crystal	symmetry	system	functional	result
chopinite Mg3(PO4)2	-	-	HSE06	theoretical least direct gap 7.30 eV
tetragonal La2MgAl2O7	P-42_1m, no. 113	-	HSE06	theoretical least direct gap 6.04 eV
monoclinic MgNiO2	C2/m, no. 12	-	r2SCAN+U	bulk modulus 188 GPa
CsAlTe2	C2/c	-	r2SCAN+rVV10	mean surface energy of the equilibrium shape 0.22 J/m²; share of the equilibrium shape on its main form of face 39 %; flatness of the equilibrium shape 1.11; elongation of the equilibrium shape 2.58; sphericity of the equilibrium shape 0.82; formation energy of a 5 nm particle -0.921 eV per atom
orthorhombic Rb2Ag17	Fmmm, no. 69	-	r2SCAN+rVV10	mean surface energy of the equilibrium shape 0.25 J/m²; share of the equilibrium shape on its main form of face 78 %; flatness of the equilibrium shape 6.4; elongation of the equilibrium shape 1.05; formation energy of a 5 nm particle 0.130 eV per atom
monoclinic Cu2HfI6	C2/m, no. 12	-	r2SCAN+D4	magnetic moment 0.00 μB/atom
tetragonal KLaCo3Ge3	P4/nmm, no. 129	-	r2SCAN+rVV10	density 5.58 g/cm³; energy above competing phases 73 meV/atom; cohesive energy 4.38 eV/atom; states at Fermi level 0.52 per eV per atom
monoclinic K3SiS3	C2/m, no. 12	-	HSE06	theoretical band gap 3.85 eV
orthorhombic Nb3AlSi2Sb3	Pmmn, no. 59	-	r²SCAN	magnetic moment 0.00 μB/atom
cubic SrPdSi	P2_13, no. 198	-	r²SCAN	density 5.31 g/cm³; energy above competing phases -59 meV/atom; cohesive energy 4.33 eV/atom; states at Fermi level 0.20 per eV per atom
orthorhombic ZrMo3N6	Pmn2_1, no. 31	-	r²SCAN	magnetic moment 0.00 μB/atom
trigonal RbLa3Hf4Sb2Te2O24	P-3, no. 147	-	r²SCAN	density 6.39 g/cm³; energy above competing phases 53 meV/atom; cohesive energy 5.93 eV/atom
Be4Si3BC3N	P3m1	interstitial H	the study of a defect (r2SCAN, against HSE06's band edges)	defect's formation energy in mid-gap, under the growth that favours it 2.32 eV
trigonal Ge3Se5	P-3m1, no. 164	-	PBEsol	density 5.79 g/cm³; energy above competing phases 38 meV/atom; states at Fermi level 0.36 per eV per atom
emplectite (BiCuS2)	-	-	r2SCAN+D4	magnetic moment 0.00 μB/atom
NaLi2Ga2O3(BO3)	Cmc21	-	r2SCAN+rVV10	magnetic moment 0.00 μB/atom